Si in LAU-type silica with 0 Ge; r2SCAN-D4; H<sub>2</sub>O binding strength: 35.6 kJ mol⁻¹; CH<sub>3</sub>CN binding strength: 57.1 kJ mol⁻¹; diameter of the largest free sphere (D<sub>f</sub>): 3.3 Å